vdW-DF2 run on NH3 on an otherwise clean Ir(111) surface, molecular adsorption, coverage 0.98 nm⁻² finished: shortest N_ads–Ir_surf bond distance = 2.24 Å
rev-vdW-DF2 run on single Au adatom on bare α-quartz SiO2(0001), closed by siloxane bridges (remark: the same calculation in r2SCAN+rVV10 missed its lab check on barriers) finished: minimum activation energy for surface diffusion by hopping = 0.029 eV, second-lowest directional hopping barrier for surface diffusion = 0.032 eV
HSE06 on r2SCAN geometries run on amorphous In-Zn-O with In:Zn = 1:1, O atom (bonded to 4 Zn; 2.95 Å from the defect) at interstitial H (charge -1; as H on metal; nearest metals Zn at 1.7 Å, In at 1.8 Å, In at 3.1 Å, Zn at 3.1 Å and In at 3.3 Å) (remark: such values missed their lab check; a learned potential made the glass; usually not the lowest form at this charge; includes a lasting rearrangement of the glass) finished: oxygen-17 quadrupolar coupling C_Q = 1.91 MHz
DFT-r2SCAN run on NbC [Fm-3m], Co migration by the vacancy mechanism, on Nb's site, paired with a vacancy of Nb finished: cobalt Bader net charge in the minimum-energy state = 0.81 e, magnetic moment of Co in the lowest-energy state = 1.77 μ_B, relaxation volume in the lowest-energy state = -5.3 Å^3, shortest Co-C distance in the lowest-energy state = 2.11 Å
r2SCAN+rVV10 run on amorphous AlF3 model, reaction Al(HCOO)* + 2 F* → Al vacancy + AlF2(HCOO)(g) at a top Al atom (originally bonded to 5 F), surface area of 1.39 nm² per cell (remark: not checked against measurements; one site of one small amorphous model) finished: E_des(etch product) = 4.43 eV
transition-state theory on r2SCAN+rVV10 run on bare (111) face of copper, (cyclopentadienyl)tris(dimethylamido)hafnium adsorbed on a full inhibitor layer of 1,3-dimethylimidazol-2-ylidene (bound by IMe → C5H7N2* + ½ H2; 3.4 per nm²), less one molecule per cell,, A = 1.48 nm² per cell (remark: not checked against measurements; with estimated vibrations) finished: Arrhenius parameter E_a of molecular desorption at 250 °C = 0.87 eV, log10 of the prefactor of molecular desorption in s⁻¹ at 250 °C = 19.1, log10 of the molecular desorption rate constant in s⁻¹ at 150 °C = 8.7, log10 of the molecular desorption rate constant in s⁻¹ at 250 °C = 10.7, log10 of the molecular desorption rate constant in s⁻¹ at 350 °C = 12.0
DFT-r2SCAN run on 3C polytype of SiC (F-43m) in which germanium substitutes for 0.926% of the carbon atoms (4.5×10²⁰ dopants per cm³), periodic charge-neutral doping, pristine r2SCAN lattice constants, SOC not included (remark: not checked against measurements; the valence band edge is ill-defined) finished: ΔE on doping of the lowest split VBM level = -0.114 eV, spectral weight of the lowest VBM-derived level = 64 %, ΔE on doping of the 2nd-lowest split VBM level = 0.305 eV, share of the valence-band-edge spectral weight in the second-lowest split level = 33 %
r2SCAN-D4//ωB97X-D3(BJ) run on gas-phase dissociation Zn(tBu) → Zn + tBu (remark: not checked against measurements) finished: energy required to break the bond at T = 0 K = 0.27 eV
rev-vdW-DF2//r2SCAN+rVV10 run on Mo(110) with 0.9 F per nm² on its terrace, etch step *MoF2 + *F → MoF3(g) (the Mo is an adatom, and takes F from the terrace), 1.12 nm² cell (remark: not checked against measurements; a structure isn't fully relaxed; its electronic state is in doubt; the open-shell product is less sure) finished: E_des of the gaseous product = 3.95 eV
r2SCAN on HSE06 geometries run on sinoite (Si2N2O), B–vacancy complex (BSi–VO), charge 0, spin 1/2, about C1 symmetry, nucleus: O with 2 Si at 1.62 Å, 3.78 Å from the atom with the most spin (remark: in a test radical the isotropic part was over 25% off the all-electron value) finished: isotropic ¹⁷O hyperfine constant A_iso = -5.95 MHz, anisotropic ¹⁷O hyperfine coupling constant b (A∥ = a + 2b) = -0.50 MHz
HSE06 (partly with r2SCAN force constants) + T-matrix and Boltzmann transport run on GaN, Pt substitutional on Ga (PtGa), defect conc. 1E20/cm³, zero charge, 3 unpaired e⁻, directional avg. (remark: the same calculation in r2SCAN missed its lab check; leaves out scattering by the defect's spin or reorientation) finished: κ_L at 200 K = 129 W/mK, κ_L at 400 K = 78.8 W/mK, κ_L at 600 K = 58.4 W/mK
TASK run on •Si≡O_3 centre near the Si(111)/SiO2 interface (model 2), 1.2 Å into the a-SiO2 from interface 1 (remark: one site in one model; one charge is only metastable; a nearby site is lower; a lower state of another sort isn't counted; the same calculation in HSE06 missed its lab check) finished: ε(0/-1) − E_VBM, Si = 1.63 eV
transition-state theory on optB88-vdW//r2SCAN+rVV10 run on bare (0001) face of ruthenium, reaction Ru(C6H6)(chd) → C12H13Ru* + H* (by C-H scission; Ru(C6H6)(chd) = (benzene)(1,3-cyclohexadiene)ruthenium) at a full inhibitor layer of (dimethylamino)trimethylsilane (bound by SiMe3(NMe2) → SiC5H14N* + ½ H2; 1.9 per nm²), less one molecule per cell,, supercell area 1.57 nm², p_gas = 10 Pa (remark: not checked against measurements; a higher saddle may lie on the way; assumes that the H is carried off; with estimated vibrations) finished: log10 of the net rate per site in s⁻¹ at 150 °C, ignoring competing reactions = 4.2, log10 of the net rate per site in s⁻¹ at 250 °C, ignoring competing reactions = 4.2, log10 of the net rate per site in s⁻¹ at 350 °C, ignoring competing reactions = 4.1
r2SCAN+rVV10 run on freestanding (010)-oriented HfO2 thin film 6 cation layers thick, cut from the ferroelectric orthorhombic Pca2_1 phase, P ∥ c, 2 × (O → NH) per face, 26 Å² cell (remark: not checked against measurements) finished: ECN of cation layer 1 from each surface, averaged over the two sides = 4.9, ECN of cation layer 2 from each surface, averaged over the two sides = 6.4, ECN of cation layer 3 from each surface, averaged over the two sides = 6.8
ωB97M-V/SMD//B3LYP-D4 run on first transition state (TS1) for HF2⁻ attack on Ge(SiH3)F2-SiH3 (a cluster representing SiGe) leading to Ge–Si bond rupture in water, 3 further explicit waters, etchant at 1 mol/L, associative path; at this point: Ge-O forms and 2 H transfers finished: Wiberg bond order (WBO) of the germanium–silicon bond to the leaving group = 0.94, IAO-derived charge of the germanium center = 0.93 e, partial charge on the leaving silicon from intrinsic atomic orbital analysis = 0.43 e, Wiberg bond index (WBI) for the incipient Ge–O bond = 0.35
PBE0-D4//rev-vdW-DF2 run on solid Zn(Et)2, molecular solid, I41md, 2 f.u. per primitive cell (remark: the same calculation in rev-vdW-DF2 missed its lab check on differences between like compounds; melting and decomposition are ignored; this method overstates metal-organics' vapor pressures, on average over tenfold) finished: decimal logarithm of the saturated vapour pressure in Pa at -75 °C = -0.5, decimal logarithm of the saturated vapour pressure in Pa at -25 °C = 2.7, decimal logarithm of the saturated vapour pressure in Pa at 25 °C = 4.8, sublimation temperature T_sub at a vapour pressure of 1 mmHg = 237 K
rev-vdW-DF2 run on SiH3Cl on Si-terminated C54-TiSi2(111) (remark: this method missed its lab check on binding energies; a pose with a barely broken bond is lower; some starts fell apart, so it may be short-lived) finished: G_ads (harmonic), 10 Pa, 200 °C = 0.78 eV, G_ads (harmonic), 10 Pa, 300 °C = 0.99 eV, G_ads (harmonic), 10 Pa, 400 °C = 1.19 eV
PBEsol + Boltzmann transport with a constant mean free path run on potassium-intercalated graphite (KC8), r2SCAN-optimized geometry with lattice parameters a < b < c (remark: the same calculation in r2SCAN missed its lab check; a component's sign depends on the scattering that is assumed; so anisotropic that a polycrystal's value can lie far from the mean) finished: 295 K ordinary Hall coeff. (low field, B along a, − for electrons, + for holes) = -13.5 ×10⁻¹⁰ m³/C, 295 K ordinary Hall coeff. (low field, B along b, − for electrons, + for holes) = -4.03 ×10⁻¹⁰ m³/C, ordinary weak-field Hall coefficient at 295 K with the field along the c axis (negative for electron-like carriers) = 0.273 ×10⁻¹⁰ m³/C, direction-averaged initial slope dρ_H/dB of the ordinary Hall resistivity at 295 K (negative if electron-like) = -5.75 ×10⁻¹⁰ m³/C
DD-PBE0 on HSE06 geometries run on HfSiO4 [I41/amd, #141], hafnium–oxygen divacancy (VHf–VO), charge -3, spin 1/2, about Cs symmetry, nucleus: O with 1 Si at 1.63 Å and 2 Hf at 2.12 to 2.29 Å, 3.31 Å from the atom with the most spin, mean of 2 alike finished: isotropic ¹⁷O hyperfine constant A_iso = -2.83 MHz, anisotropic ¹⁷O hyperfine coupling constant b (A∥ = a + 2b) = -1.27 MHz, atomic spin population (Voronoi partitioning) = 0.015 electrons
DFT-PBEsol run on rock-salt ScS, r2SCAN-relaxed structure finished: mean Fermi velocity v_F = 7.67 ×10⁵ m/s
HSE06 on r2SCAN geometries run on amorphous In-Ga oxide (In:Ga = 1:1), H atom (of a hydroxyl; nearest O at 0.992 and 1.68 Å; its O has Ga at 1.85 Å (which has 4 O), In at 2.14 Å (3 O)) at interstitial H (charge -1; as a hydroxyl; nearest metals Ga at 2.3 Å, In at 2.5 Å, In at 2.8 Å, In at 3.1 Å and In at 3.4 Å) (remark: such values missed their lab check, which had only other elements; a learned potential made the glass; metals trap two of the electrons, and in HSE06 such forms are almost never as stable as charge +1; includes a lasting rearrangement of the glass) finished: ²H C_Q = 0.208 MHz, asymmetry parameter η of the electric field gradient tensor = 0.15
r2SCAN-D4//ωB97X-D3(BJ) run on gas-phase oxidative addition Rh(EtCp) + NH3 → RhH(EtCp)(NH2) (remark: the same calculation in ωB97M-V missed its lab check on activation energies) finished: 298 K activation enthalpy for the singlet channel measured from the separated-reactant asymptote = -19.0 kJ mol⁻¹
LAK on r2SCAN geometries run on In-Ga-Zn oxide (amorphous, 5:1:3 metal atomic ratio), O atom (bonded to 3 In at 2.07 to 2.12 Å), pristine, quenched model 3 (remark: such values missed their lab check; a learned potential made the glass) finished: oxygen-17 quadrupolar coupling C_Q = 4.38 MHz
optB86b-vdW run on antiparallel-stacked PtSe2 bilayer (interlayer sliding, AbC AcB → AbC BaC), under -2% biaxial strain, stacking listed bottom to top, anions in uppercase (remark: not checked against measurements; sensitive to the choice of valence shells) finished: energy per unit area required to separate the layers = 23.90 meV/Å^2, energy barrier for interlayer sliding = 26.37 meV per unit cell, sliding energy barrier per unit area = 2.304 meV/Å^2, τ_max for interlayer sliding = 561 MPa
r2SCAN+rVV10//rev-vdW-DF2 run on SiCl2OC(CH3)(CHC(CH3)(O))/NiSi(111) (Ni/Si termination) (remark: the same calculation in rev-vdW-DF2 missed its lab check; the surface itself rearranges) finished: formation energy with gas-phase CH4, H2O, SiH4, HCl and H2 molecules as reference = 0.51 eV
DD-r2SCAN run on ordered Hf0.5Zr0.5O2 [Pc, #7], missing Hf atom (VHf), ordered alloy, lowest-energy configuration for each charge state (remark: not checked against measurements) finished: lowest principal elastic dipole moment at charge -2 and E_F = E_v (positive sign: defect expands the lattice) = -3.0 eV, middle eigenvalue of the elastic dipole tensor, charge state -2, E_F at the valence band maximum (positive for lattice expansion) = 8.8 eV, largest elastic dipole eigenvalue at charge -2, Fermi energy at the valence-band maximum (positive if the lattice expands) = 18.0 eV
CCSD(T)//ωB97X-D3(BJ) run on gaseous Sn(allyl), name: (allyl)tin (remark: not checked against measurements) finished: vertical IP = 6.43 eV, adiabatic IP = 6.40 eV, vertical EA = 0.43 eV, adiabatic electron affinity (rearranged anion) = 0.75 eV, vertical electron detachment energy of the rearranged anion = 1.16 eV
PBEsol (partly with r2SCAN force constants) + T-matrix and Boltzmann transport run on 4H-SiC [P63mc], Pd on C's site, 4H polytype, hexagonal (h) C site, charge +2, no free-carrier scattering, 1e20 defects/cm³ (remark: the same calculation in r2SCAN missed its lab check on dopants that give free carriers; the defect's scattering is probably a little low; from a small supercell, whose images affect the defect strongly) finished: mean phonon-defect scattering rate τ⁻¹ at 2 THz from the force-constant perturbation V_K alone = 1.4 ns⁻¹, mean phonon-defect scattering rate τ⁻¹ at 3 THz from the force-constant perturbation V_K alone = 190 ns⁻¹, mean phonon-defect scattering rate τ⁻¹ at 4 THz from the force-constant perturbation V_K alone = 150 ns⁻¹, mean phonon-defect scattering rate τ⁻¹ at 6 THz from the force-constant perturbation V_K alone = 30 ns⁻¹, mean phonon-defect scattering rate τ⁻¹ at 8 THz from the force-constant perturbation V_K alone = 92 ns⁻¹, mean phonon-defect scattering rate τ⁻¹ at 12 THz from the force-constant perturbation V_K alone = 90 ns⁻¹
HISS run on interstitial O in loosely packed, low-density amorphous InGaZnO4 (4.75 g/cm³), at a site where it rests at charge 0 as a peroxide ion, with O bonded to Zn at 1.96 Å, Ga at 2.13 Å, and O bonded to Zn at 2.02 Å, In at 2.16 Å (remark: a learned potential made the glass; not checked against measurements, and a related check on crystals missed; a single hole may be bound too weakly; one site in one model) finished: effective Hubbard correlation energy U of the defect = 0.04 eV
optB88-vdW//r2SCAN+rVV10 run on amorphous Al2O3 with 7.2 OH/nm², reaction O-H* + Ru(EtCp)2 → O-Ru(EtCp)* + EtCpH (Ru(EtCp)2 = bis(ethylcyclopentadienyl)ruthenium), A = 1.11 nm² per cell (remark: r2SCAN+rVV10 missed its lab check on barriers; one patch of a glass that a learned potential made; the slab has a lower form) finished: apparent barrier (transition state vs. separated reactants) = 0.53 eV
B2GP-PLYP-D3(BJ)//ωB97X-D3(BJ) run on gas-phase dissociative electron attachment e⁻ + BMe2(OAc) → BMe2⁻ + OAc (remark: not checked against measurements) finished: 0 K thermochemical limit for the reaction = 5.65 eV
rev-vdW-DF2 run on β-Si3N4(0001) with 6.0 NH2 and 6.0 NH per nm², band of the umbrella of CH3 bonded to N (4 modes per cell) at the reacting site after the step N-H* + HfCp(NMe2)3 → N-Hf(C5H5)(NMe2)2* + HNMe2, 1.5 nm² cell (remark: such values missed their lab check in r2SCAN+rVV10; the product may have lower forms) finished: intensity-weighted centroid of the harmonic frequencies = 1405 cm^-1